First-principles data

* gas-phase electron–RuHCl collision process yielding the RuH⁺ fragment ion, a neutral Cl atom and 2 free electrons: CCSD(T)//ωB97X-D3(BJ) (remark: not checked against measurements; a ground state's spin is unsure) thermochemical threshold energy at 0 K 11.69 eV
* β-Si3N4(0001) with 6.0 OH and 6.0 NH per nm², carrying the product of O-H* + MoO2(acac)2 → O-MoO2(acac)* + Hacac, reaction MoO2(acac)* + H2 → MoHO2* + Hacac, 1.50 nm² cell, gas at 10 Pa: transition-state theory on optB88-vdW//r²SCAN+rVV10 (remark: not checked against measurements; the slab has a lower form) log10 of the net rate per site in s⁻¹, ignoring competing reactions (150 °C) -15.2, log10 of the net rate per site in s⁻¹, ignoring competing reactions (250 °C) -10.8, log10 of the net rate per site in s⁻¹, ignoring competing reactions (350 °C) -8.2, log10 of the net rate per site in s⁻¹, ignoring competing reactions (450 °C) -6.5